DFT results

Calculations on an In atom (bonded to 6 O; 3.28 Å from the defect) at an O vacancy holding two H (charge 0; as two H on metals; the missing O was bonded to 1 In and 2 Ga; nearest metals Ga at 2.0 Å, Ga at 2.2 Å, In at 2.7 Å, In at 3.4 Å and In at 3.6 Å) in amorphous In-Ga-Zn oxide (In:Ga:Zn = 3:1:1) with HSE06 on r2SCAN geometries (remark: such values missed their lab check, which had only other elements; a learned potential made the glass) yield a ¹¹⁵In quadrupolar coupling constant C_Q of 170 MHz.

Calculations on an In atom (bonded to 5 O; 3.06 Å from the defect) at an O vacancy holding two H (charge +2; as one H on metal and a hydroxyl; the missing O was bonded to 3 In and 1 Ga; nearest metals In at 2.0 Å, In at 2.2 Å, Ga at 2.4 Å, In at 2.8 Å and In at 3.8 Å) in indium gallium oxide (amorphous, 1 In per 1 Ga) with HSE06 on r2SCAN geometries (remark: such values missed their lab check, which had only other elements; a learned potential made the glass) yield a ¹¹⁵In quadrupolar coupling constant C_Q of 179 MHz.

With LAK on r2SCAN geometries, we obtain for an In atom (bonded to 6 O; 3.03 Å from the defect) at an O vacancy with one H 2.7 Å away (charge -1; as H on metal; the missing O was bonded to 1 In, 1 Ga and 1 Zn; the metals nearest to the vacant site are Ga at 1.6 Å, Zn at 1.7 Å, In at 2.3 Å, Zn at 3.2 Å and Zn at 3.7 Å) in amorphous multicomponent oxide with In, Ga and Zn cations in a mole ratio of 5:1:6 (remark: such values missed their lab check, which had only other elements; a learned potential made the glass; it may ionize in a larger cell; metals trap two of the electrons, and in HSE06 such forms are almost never as stable as charge +1; the sign means little, as η is near 1) a ¹¹⁵In quadrupolar coupling constant C_Q of -142 MHz.

With LAK on r2SCAN geometries, we obtain for an In atom (bonded to 5 O and 1 H; to 6 O without the defect; 2.00 Å from the defect) at an O vacancy holding two H (charge +2; as one H on metal and a hydroxyl; the missing O was bonded to 4 In; nearest metals In at 2.1 Å, In at 2.1 Å, In at 2.4 Å, In at 2.6 Å and In at 3.5 Å) in amorphous In₂O₃ (a-In₂O₃) (remark: such values missed their lab check, which had only other elements; a learned potential made the glass) a ¹¹⁵In quadrupolar coupling constant C_Q of -225 MHz.